First-principles data

PBE+rVV10L predicts that TaNbS2Se2 (P3m1, no. 156) (superlattice period 4 + 4) (remark: doubtful) has a density of states within about 0.4 eV of the Fermi level of 0.652 states/eV per atom.

PBE+D3(BJ) predicts that an atomically thin sheet of InGaSe2 (indium gallium selenide) (bilayer, parallel stacking, Se over In) has a binding energy of the two layers of 0.300 J/m².

PBEsol predicts that HfTiPdZn (P4mm) (1 + 1 superlattice) has a density of 10.16 g/cm³, a mean distance to the nearest neighbour of 2.728 Å, a lattice constant a of 3.235 Å, a lattice constant c of 6.220 Å, a mean distance from Ti to its 14 nearest neighbours of 2.907 Å and a mean distance from Hf to its 14 nearest neighbours of 2.994 Å.

AM05 gives TaVNb2N4 (Pmm2) (1 + 1 superlattice) a density of states within about 0.4 eV of the Fermi level of 0.139 states/eV per atom.

revPBE+D3(BJ) gives an atomically thin sheet of indium monosulfide (InS) (two monolayers in the same orientation, sulfur above sulfur) a binding energy of the two layers of 0.267 J/m².

optB88-vdW predicts that Nb2TiCN2 (Pm, no. 6) (remark: doubtful: it includes the strain energy of another functional's geometry) has a formation energy of -1.02 eV/atom.

LDA gives CaBrCl (P21212) (2 + 2 superlattice) a volume of 28.2 Å³/atom.

PW91 predicts that intermetallic Fe2Pt4CuNi (Pmma, no. 51) (superlattice period 2 + 2) has a density of states within about 0.4 eV of the Fermi level of 0.823 states/eV per atom, a spin polarisation near the Fermi level of -53.65 % and a largest spin moment on one atom of 3.251 μB.